Cu₂Th₅As₂O₈ (I4/mmm, No. 139)
functional: HSE06
calculated minimum direct band gap: 0.38 eV

SrHg₂ (Imma, No. 74)
functional: r2SCAN, for the best-conducting or the mean polarisation
remark: above a zero of ε1 at 2.23 eV that is too damped to count
energy of the first plasmon for the polarisation of highest conductivity or averaged over polarisations: 8.74 eV

Li11Si6As5Te22 (C2), gap: HSE06, wavelength: 589, thickness: 30
functional: r2SCAN+rVV10
calculated Kane energy at the minimum direct band gap: 0.14 eV

Mg₂Pd (I4/mcm, No. 140)
functional: r2SCAN
formation energy from the elements: -0.5 eV/atom